NaBiTe2 [#43] by DFT (r2SCAN) => mean electron mass 0.21 m_e